{"compound": "Bi4CdSe7", "space_group": "No. 11", "method": "r2SCAN+rVV10", "magnetization M [μB/atom]": 0.00}
{"compound": "Zr4Cu2In5", "space_group": "No. 10", "system": "(10-2) face", "method": "r2SCAN meta-GGA", "γ_surf [J m⁻²]": 1.29}
{"compound": "Ni8Si", "space_group": "I4/mmm", "method": "r2SCAN meta-GGA", "formation enthalpy [eV per atom]": -0.17}
{"compound": "SrYPd", "space_group": "P21/c", "method": "r2SCAN meta-GGA", "formation enthalpy [eV per atom]": -0.49}